tetragonal ZrZn5Ga (No. 123) by DFT-PBEsol => volume 17 Å³/atom
trigonal Nb2Mo2SSe7 (No. 156) by rVV10 => single-crystal elastic constant C33 58.45 GPa, single-crystal elastic constant C44 9.43 GPa, Hill-averaged Poisson ratio 0.279
cubic Pd3Zn (No. 221), -0.75% (001) biaxial strain by DFT-PBEsol => DOS near EF (about ±0.2 eV) 1.014 states/eV per atom, Fermi-surface average of vF 3.637 10⁵ m/s, elastic strain energy 0.647 meV atom⁻¹, mean in-plane normal stress in the tension-positive convention -0.975 GPa
tetragonal LaFeGe3 (No. 107), -0.75% (001) biaxial strain by PBEsol+DMFT => theoretical VBM–CBM gap 0.0 eV
Ti3Au2NiGaAl2 (Amm2) by hybrid DFT (HSE06) => theoretical VBM–CBM gap 0.0 eV
trigonal LaAu2InO4 (No. 164) by DFT (r2SCAN) => electron effective mass m* 0.43 m0
rhombohedral Mg2CdZnO4 (No. 166) by DFT-PBEsol => volume 10 Å³/atom
B19 VPt (No. 51), -0.8% uniaxial deformation along [010] by hybrid DFT (HSE06) => theoretical VBM–CBM gap 0.0 eV
tetragonal BaPt2Ga2 (No. 139) by vdW-DF-cx => volume 21 Å³/atom
tetragonal Y3Cu2Al (No. 123) by DFT-PBEsol => DOS near EF (about ±0.2 eV) 0.609 states/eV per atom, isotropic shear modulus μ (Hill approximation) 35.74 GPa, VRH Young's modulus 92.30 GPa, single-crystal elastic constant C11 107.6 GPa, single-crystal elastic constant C12 54.93 GPa, single-crystal elastic constant C13 57.60 GPa
Ga5Si (P-62m) by DFT-PBEsol (remark: without LO-TO splitting) => highest Γ-point phonon frequency 183 cm⁻¹
orthorhombic LaYFe2Ge2Si4 (No. 38) by DFT (r2SCAN) (remark: without LO-TO splitting) => highest Γ-point phonon frequency 415 cm⁻¹
rhombohedral In4AlAs3Sb2 (No. 160) by MACE-MPA-0 (machine-learned potential) => single-crystal elastic constant C44 16.57 GPa, Hill-averaged Poisson ratio 0.320, empirically predicted hardness HV 2.896 GPa, polycrystalline P-wave velocity 3.752 km s⁻¹, transverse acoustic velocity vT in polycrystalline form 1.932 km s⁻¹, θD^el 205.4 K
rhombohedral Pt3Te5Se (No. 146) by r²SCAN+D3(BJ) => volume 24 Å³/atom
orthorhombic HgZnS2 (No. 26) by PET-OMat-S (machine-learned potential) => formation enthalpy -0.5 eV per atom
trigonal PbGe2Si5 (No. 156) by DFT (LDA) => bulk elastic modulus 77 GPa